Simulation summary

We ran HSE06 with spin–orbit coupling on the In<sub>0.8125</sub>Al<sub>0.1875</sub>P/InAs<sub>0.1875</sub>P<sub>0.8125</sub> interface, strained to InP (001) and found that its CBM of InAs<sub>0.1875</sub>P<sub>0.8125</sub> relative to In<sub>0.8125</sub>Al<sub>0.1875</sub>P is -0.340 eV, its VBM of In<sub>0.8125</sub>Al<sub>0.1875</sub>P relative to InAs<sub>0.1875</sub>P<sub>0.8125</sub> is -0.170 eV, its theoretical energy gap of In<sub>0.8125</sub>Al<sub>0.1875</sub>P is 1.676 eV and its theoretical energy gap of InAs<sub>0.1875</sub>P<sub>0.8125</sub> is 1.166 eV. When LaGaO3/BaTiO3 on BaTiO3(001) is calculated with a dielectric-dependent hybrid with spin–orbit coupling (remark: this method failed a lab check: barrier for electrons), the CBM of BaTiO<sub>3</sub> relative to LaGaO<sub>3</sub> is -1.926 eV. When the MgS<sub>0.8125</sub>Se<sub>0.1875</sub>/Hg<sub>0.125</sub>Zn<sub>0.875</sub>S<sub>0.125</sub>Se<sub>0.875</sub> interface, strained to GaAs (001) is calculated with HSE06 with spin–orbit coupling, the CBM of Hg<sub>0.125</sub>Zn<sub>0.875</sub>S<sub>0.125</sub>Se<sub>0.875</sub> relative to MgS<sub>0.8125</sub>Se<sub>0.1875</sub> is -0.789 eV, the VBM of MgS<sub>0.8125</sub>Se<sub>0.1875</sub> relative to Hg<sub>0.125</sub>Zn<sub>0.875</sub>S<sub>0.125</sub>Se<sub>0.875</sub> is -1.390 eV, the theoretical energy gap of MgS<sub>0.8125</sub>Se<sub>0.1875</sub> is 4.106 eV and the theoretical energy gap of Hg<sub>0.125</sub>Zn<sub>0.875</sub>S<sub>0.125</sub>Se<sub>0.875</sub> is 1.927 eV. We ran a dielectric-dependent hybrid with spin–orbit coupling on the PbSn<sub>0.25</sub>Ti<sub>0.75</sub>O<sub>3</sub>/BaZr<sub>0.75</sub>Ti<sub>0.25</sub>O<sub>3</sub> interface, strained to BaSn<sub>0.5</sub>Ti<sub>0.5</sub>O<sub>3</sub> (001) (remark: this method failed a lab check: barrier for electrons) and found that its CBM of BaZr<sub>0.75</sub>Ti<sub>0.25</sub>O<sub>3</sub> relative to PbSn<sub>0.25</sub>Ti<sub>0.75</sub>O<sub>3</sub> is 0.614 eV.